First-principles data

transition-state theory on ωB97M-V//r2SCAN+rVV10 predicts that the reaction N-H* + AlMe2(OiPr) → N-AlMe2* + iPrOH (AlMe2(OiPr) = isopropoxodimethylaluminium) on amorphous Si$_{3}$N$_{4}$ surface with 4.3 NH$_{2}$ nm⁻² and 4.3 NH nm⁻² (1.16 nm² cell, gas at 10 Pa) (remark: r2SCAN+rVV10 missed its lab check on sticking probabilities; a lower path may exist; its edge-sharing tetrahedra may be unusually reactive; one patch of a glass that a learned potential made; the slab has a lower form) has an Arrhenius activation energy at 250 °C, relative to the adsorbed state of 0.70 eV, a common logarithm of the forward reaction rate coefficient (per second, from the adsorbed state) at 250 °C of 5.7, a decadic logarithm of the reverse reaction rate constant, k in s⁻¹, at 250 °C of 9.4 and a log10 of the reactive uptake coefficient at 250 °C of 0.0. transition-state theory on r2SCAN+rVV10 predicts that the reaction O-H* + Ru(EtCp)2 → O-Ru(EtCp)* + EtCpH (Ru(EtCp)2 = bis(ethylcyclopentadienyl)ruthenium) at a full inhibitor layer of (dimethylamino)trimethylsilane (bound by SiMe3(NMe2) + H* → SiC3H9* + C2H7N; 2.7 per nm²), less one molecule per cell, on amorphous Al2O3 with 7.2 OH per nm² (1.11 nm² cell, gas at 10 Pa) (remark: not checked against measurements; an unconfirmed saddle; one patch of a glass that a learned potential made; the slab has a lower form; with estimated vibrations) has an Arrhenius activation energy at 250 °C, relative to the adsorbed state of 2.78 eV, a log10 of the forward prefactor in s⁻¹ at 250 °C, with the adsorbed state as the initial state of 11.9, a common logarithm of the forward reaction rate coefficient (per second, from the adsorbed state) at 250 °C of -14.9, a decadic logarithm of the reverse reaction rate constant, k in s⁻¹, at 250 °C of 1.4 and a log10 of the reactive uptake coefficient at 250 °C of -25.3. transition-state theory on r2SCAN+rVV10 gives the reaction MoOF4 → MoF4* + O* at a full inhibitor layer of bis(dimethylamino)dimethylsilane (bound by SiMe2(NMe2)2 → SiC4H12N* + C2H6N*; 1.3 per nm²) on bare W(110) (1.48 nm² cell, gas at 10 Pa) (remark: not checked against measurements; from a constrained structure, not a true saddle; the top may be a constrained point on the way into the layer; with estimated vibrations) an Arrhenius activation energy at 400 °C, relative to the adsorbed state of 0.22 eV, a log10 of the forward prefactor in s⁻¹ at 400 °C, with the adsorbed state as the initial state of 13.6, a common logarithm of the forward reaction rate coefficient (per second, from the adsorbed state) at 400 °C of 11.9, a decadic logarithm of the reverse reaction rate constant, k in s⁻¹, at 400 °C of -0.3 and a log10 of the reactive uptake coefficient at 400 °C of 0.0. transition-state theory on ωB97M-V//r2SCAN+rVV10 gives the reaction O-H* + RuCpEt(CO)2 → O-RuEt(CO)2* + CpH (RuCpEt(CO)2 = dicarbonyl(cyclopentadienyl)(ethyl)ruthenium) at a full inhibitor layer of acetic acid (bound by AcOH + OH* → C2H3O2* + H2O; 0.7 per nm²) on methyl-functionalized amorphous SiO$_{2}$ (model of SiOCH) with 2.8 Si-CH$_{3}$/nm² and 1.4 OH/nm² (1.45 nm² cell, gas at 10 Pa) (remark: not checked against measurements; one patch of a glass that a learned potential made; the slab may have a lower form; with estimated vibrations) an Arrhenius activation energy at 250 °C, relative to the adsorbed state of 1.99 eV, a common logarithm of the forward reaction rate coefficient (per second, from the adsorbed state) at 250 °C of -6.8, a decadic logarithm of the reverse reaction rate constant, k in s⁻¹, at 250 °C of 9.2, an Arrhenius activation energy of the gaseous product's desorption step, 250 °C of 1.02 eV, a log10[k$_{des}$(product) (s⁻¹)] at 250 °C of 7.7 and a log10 of the reactive uptake coefficient at 250 °C of -21.3. transition-state theory on optB88-vdW//r2SCAN+rVV10 predicts that the reaction [C4H9S]* + RuCp2 → C5H5* + [C4H9S]Ru(C5H5) (RuCp2 = bis(cyclopentadienyl)ruthenium) at a full inhibitor layer of butanethiol (bound by BuSH → C4H9S* + ½ H2; 5.7 per nm²) on bare Ru(0001) surface (1.57 nm² cell, gas at 10 Pa) (remark: not checked against measurements; a higher saddle may lie on the way; an inhibitor lifts off the surface, over an unknown barrier; from a constrained structure, not a true saddle; includes a rearrangement of the surface; the top may be a constrained point on the way into the layer; with estimated vibrations) has an Arrhenius activation energy at 250 °C, relative to the adsorbed state of 4.27 eV, a common logarithm of the forward reaction rate coefficient (per second, from the adsorbed state) at 250 °C of -29.0 and a log10 of the reactive uptake coefficient at 250 °C of -39.1. transition-state theory on rev-vdW-DF2//r2SCAN+rVV10 predicts that the reaction O-H* + Hf(NEtMe)4 → O-Hf(NEtMe)3* + HNEtMe (Hf(NEtMe)4 = tetrakis(ethylmethylamido)hafnium) at a full inhibitor layer of bis(dimethylamino)dimethylsilane (bound by SiMe2(NMe2)2 + H* → SiC4H12N* + C2H7N; 1.7 per nm²) on amorphous HfO2 with 6.7 OH per nm² (1.19 nm² cell, gas at 10 Pa) (remark: not checked against measurements; a surface atom is drawn up, over an unknown barrier; an unconfirmed saddle; one patch of a glass that a learned potential made; with estimated vibrations) has an Arrhenius activation energy at 250 °C, relative to the adsorbed state of 1.81 eV, a common logarithm of the forward reaction rate coefficient (per second, from the adsorbed state) at 250 °C of -6.4, a decadic logarithm of the reverse reaction rate constant, k in s⁻¹, at 250 °C of 3.7 and a log10 of the reactive uptake coefficient at 250 °C of -19.8. transition-state theory on r2SCAN+rVV10 gives the reaction MoOF4 → MoOF3* + F* at a full inhibitor layer of aniline (bound by aniline → C6H6N* + ½ H2; 4.5 per nm²), less one molecule per cell, on bare TiN(100) slab (1.78 nm² cell, gas at 10 Pa) (remark: not checked against measurements; from a constrained structure, not a true saddle; with estimated vibrations) an Arrhenius activation energy at 400 °C, relative to the adsorbed state of 0.24 eV, a log10 of the forward prefactor in s⁻¹ at 400 °C, with the adsorbed state as the initial state of 13.2, a common logarithm of the forward reaction rate coefficient (per second, from the adsorbed state) at 400 °C of 11.4, a decadic logarithm of the reverse reaction rate constant, k in s⁻¹, at 400 °C of 4.4 and a log10 of the reactive uptake coefficient at 400 °C of 0.0.